First-principles data

According to MACE-MPA-0 (machine-learned potential), Pd₅NiSi₃ (Amm2) has an elastic Debye temperature of 294.6 K.

At the DFT (r2SCAN) level, HgZnCdMgS₄ (I4̄) shows an elastic Debye temperature of 247.5 K.

According to DFT (r2SCAN), Pd4Cu3In2 (C2/m) has an elastic Debye temperature of 239.1 K.

According to HSE12s, Ti₂CSn (C2/m) has an elastic Debye temperature of 449.7 K.

At the DFT (PBEsol) level, ZnMoNbTi (P4mm) shows an elastic Debye temperature of 352.5 K.

At the DFT (PBEsol) level, Rb₂TeSe₂ (Cmc2₁) shows an elastic Debye temperature of 165.5 K.

According to DFT (PBEsol), Sr₄PSbICl (P2/m) has an elastic Debye temperature of 195.8 K.

According to SevenNet-0 (machine-learned potential), InScSi₂O₇ (Imma) has an elastic Debye temperature of 721.5 K.

At the DFT (PBEsol) level, Sn₂PbK₂Se₄ (C2/m) shows an elastic Debye temperature of 160.2 K.

At the DFT (PBEsol) level, La3Zn2Ga (Cmmm) shows an elastic Debye temperature of 215.9 K.

At the MACE-MPA-0 (machine-learned potential) level, Al₃B₂P₅ (Imm2) shows an elastic Debye temperature of 544.1 K.

According to DFT (PBEsol), GaInAg₂Sr (Imm2) has an elastic Debye temperature of 186.6 K.

According to DFT (PBEsol), BiBa₂Sb₃ (C2/m) has an elastic Debye temperature of 115.1 K.

At the SevenNet-l3i5 (machine-learned potential) level, K2TaNbO6 (Fm-3m) shows an elastic Debye temperature of 611.8 K.

At the PET-MAD-S 1.6 (machine-learned potential) level, ZnCuRbS₂ (Cmme) shows an elastic Debye temperature of 185.4 K.

At the DFT (PBEsol) level, AuPt (Pmmn) shows an elastic Debye temperature of 194.3 K.

At the PET-OMAD-S (machine-learned potential) level, Pb₂CN₂Br₂ (C2/m) shows an elastic Debye temperature of 171.0 K.

According to DFT (PBEsol), PdRhY₂ (I4/mmm) has an elastic Debye temperature of 267.4 K.

At the DFT (PBEsol) level, Ca₆SeTe₄S (C2/m) shows an elastic Debye temperature of 282.6 K.

According to DFT (PBEsol), RuCaSr₂O₆ (Fm3̄m) (remark: not the ground state) has an elastic Debye temperature of 378.6 K.

At the DFT (r2SCAN) level, Sc₄SbTeS₂ (P2/m) shows an elastic Debye temperature of 396.1 K.

At the WC level, InTlAg₂S₄ (I4̄) shows an elastic Debye temperature of 181.6 K.

According to PET-MAD-S 1.6+D3(BJ) (machine-learned potential), In₅As₂Sb₃ (Cm) has an elastic Debye temperature of 205.6 K.

At the PET-OMAD-S+D3(BJ) (machine-learned potential) level, Ga₃NPAs (Imm2) shows an elastic Debye temperature of 390.3 K.